First-principles data

| Formula | Symmetry | Method | Result |
|---|---|---|---|
| CsLa(CN2)2 | R-3m, no. 166 | r2SCAN | formation energy -0.73 eV/atom |
| In10Pb3Te3 | I4/mmm, no. 139 | r²SCAN+rVV10 | density 7.63 g/cm³; cohesive energy 2.85 eV/atom; states at Fermi level 0.29 per eV per atom |